* Cu3Rh2IrMg6 [C2/m], at a pressure of 12 GPa: r²SCAN+SOC N(E) within ~0.4 eV of EF 0.298 states/eV per atom
* Ca2SrSb2 [P-3m1]: r2SCAN orientationally averaged effective hole mass (harmonic average) 0.499 m_e
* VTaNb [I4mm]: r²SCAN-L N(E) within ~0.2 eV of EF 1.603 states/eV per atom, average Fermi velocity 3.773 10⁵ m/s
* SnAgCuY2 [Pm]: PBEsol cell volume per atom 21.7 Å^3/atom
* purple plague (AuAl2), biaxially strained by +2.4% in the (001) plane: LDA (remark: without LO-TO splitting) ω_max(Γ) 292 cm-1
* BSi2As [I-42d]: PET-OMAD-S (machine-learned potential) cell volume per atom 16.1 Å^3/atom
* Na3AuO [Pm-3m], +2% biaxial strain in the (001) plane: r2SCAN density ρ 4.870 g/cm³, average nearest-neighbor distance 2.469 Å, shortest O–X distance (X in the first shell) 2.247 Å, maximum distance from O to its first-shell neighbors 2.312 Å, ε⊥ (normal to the (001) plane) -0.868 %
* TiZrTe4 [C2/m], uniaxial strain ∥ [100]: +2.4%, transverse dimensions constant: r²SCAN+D3(BJ) (remark: without LO-TO splitting) ω_max(Γ) 242 cm-1